Calculated properties

According to r²SCAN molecular dynamics, one impact of a neutral 5 eV H atom on Si(100)-(2×1) surface with all dimers doubly occupied by Cl (one per dimer atom) (incident along the normal, on a line that passes 1.91 Å from Si 1.2 Å below the top and 0.14 Å from Si 2.5 Å below the top, slab at 0 K, depths below the host's highest atom, negative above it) (remark: one trajectory, not a mean) has a kinetic energy carried by the projectile 12.4 fs into the trajectory of 5.40 eV, a kinetic energy carried by the projectile 14.3 fs into the trajectory of 5.19 eV, a kinetic energy carried by the projectile 16.7 fs into the trajectory of 0.06 eV, a kinetic energy carried by the projectile 20.1 fs into the trajectory of 4.75 eV, a kinetic energy carried by the projectile 26.5 fs into the trajectory of 4.14 eV and a kinetic energy carried by the projectile 33.4 fs into the trajectory of 3.86 eV.
At the r²SCAN molecular dynamics level, one impact of a neutral 25 eV Ar atom on W(110) without adsorbates (normal incidence, aimed 0.1 Å from the topmost W atom, impact parameters 0.10 Å to top-layer W and 1.48 Å to W lying 2.1 Å below the top, slab temperature 0 K, depth measured from the topmost host atom (negative above it)) (remark: one trajectory, not a mean) shows a kinetic energy carried by the projectile 1.2 fs into the trajectory of 25.02 eV, a kinetic energy carried by the projectile 7.1 fs into the trajectory of 24.99 eV, a kinetic energy carried by the projectile 13 fs into the trajectory of 24.87 eV, a kinetic energy carried by the projectile 19 fs into the trajectory of 24.00 eV, a kinetic energy carried by the projectile 25.3 fs into the trajectory of 14.00 eV and a kinetic energy carried by the projectile 29.6 fs into the trajectory of 0.56 eV.
At the r²SCAN molecular dynamics level, one impact of a neutral 48 eV Ar atom on graphite(0001) (incident along the normal, aimed at a point 0.1 Å from the middle of the widest gap between the top atoms, on a line that passes 1.32 Å from C at the top and 1.36 Å from C at the top, slab at 0 K, depths below the host's highest atom, negative above it) (remark: one trajectory, not a mean) shows a kinetic energy carried by the projectile 57 fs into the trajectory of 1.10 eV, a kinetic energy carried by the projectile 74.9 fs into the trajectory of 4.70 eV, a kinetic energy carried by the projectile 86.1 fs into the trajectory of 6.57 eV, a kinetic energy carried by the projectile 96.7 fs into the trajectory of 7.23 eV and a kinetic energy carried by the projectile 107.6 fs into the trajectory of 7.33 eV.
According to r²SCAN molecular dynamics, one impact of a neutral 6.8 eV Xe atom on Pt(111) without adsorbates (45° off-normal incidence, aimed along a line 1.69 Å from one top-layer Pt atom and 0.41 Å from another, substrate temperature 0 K, depths relative to the highest substrate atom, negative above it) (remark: one trajectory, not a mean) has a kinetic energy carried by the projectile 109.1 fs into the trajectory of 4.08 eV, a kinetic energy carried by the projectile 135.6 fs into the trajectory of 4.20 eV, a kinetic energy carried by the projectile 187.1 fs into the trajectory of 4.63 eV, a kinetic energy carried by the projectile 236.4 fs into the trajectory of 4.74 eV, a kinetic energy carried by the projectile 285.7 fs into the trajectory of 4.72 eV and a kinetic energy carried by the projectile 335.2 fs into the trajectory of 4.67 eV.
According to r²SCAN molecular dynamics, one impact of a neutral 50 eV Ar atom on pristine monoclinic HfO₂(1̄11) (perpendicular impact on a slab at 0 K, lateral offsets of 0.80 Å from O lying 1.2 Å below the uppermost host atom and 1.59 Å from Hf lying 1.2 Å below it, depth negative above that atom) (remark: one trajectory, not a mean) has a kinetic energy carried by the projectile 0.8 fs into the trajectory of 50.03 eV, a kinetic energy carried by the projectile 5 fs into the trajectory of 50.05 eV, a kinetic energy carried by the projectile 9.2 fs into the trajectory of 49.89 eV, a kinetic energy carried by the projectile 13.4 fs into the trajectory of 48.58 eV, a kinetic energy carried by the projectile 17.7 fs into the trajectory of 41.78 eV and a kinetic energy carried by the projectile 22.7 fs into the trajectory of 24.04 eV.
According to r²SCAN molecular dynamics, one impact of a neutral 35 eV Ar atom on rearranged form of amorphous SiO2 with F (incident along the normal, aimed at a point 0.1 Å from the middle of the widest gap between the top atoms, on a line that passes 1.84 Å from F 0.5 Å below the top and 1.56 Å from O 1.2 Å below the top, slab at 0 K, depths below the host's highest atom, negative above it) (remark: the total energy wasn't well conserved; one trajectory, not a mean; a learned potential made the glass) has a kinetic energy carried by the projectile 1 fs into the trajectory of 35.02 eV, a kinetic energy carried by the projectile 6 fs into the trajectory of 34.92 eV, a kinetic energy carried by the projectile 11 fs into the trajectory of 34.16 eV, a kinetic energy carried by the projectile 16.1 fs into the trajectory of 31.40 eV, a kinetic energy carried by the projectile 21.6 fs into the trajectory of 27.39 eV and a kinetic energy carried by the projectile 27.3 fs into the trajectory of 26.48 eV.
According to r²SCAN molecular dynamics, one impact of a neutral 35 eV Ar atom on ML MoS₂ (arriving at 90° to the surface plane, directed at a point 0.1 Å from the center of the broadest gap among the uppermost atoms, line of approach 1.73 and 1.87 Å from two top sulfur atoms, target at 0 K, depths beneath the host's outermost atom, negative toward the vacuum) (remark: one trajectory, not a mean) has a kinetic energy carried by the projectile 37.4 fs into the trajectory of 9.25 eV, a kinetic energy carried by the projectile 70.7 fs into the trajectory of 0.64 eV, a kinetic energy carried by the projectile 159.7 fs into the trajectory of 3.09 eV, a kinetic energy carried by the projectile 198 fs into the trajectory of 8.58 eV and a kinetic energy carried by the projectile 217.9 fs into the trajectory of 9.06 eV.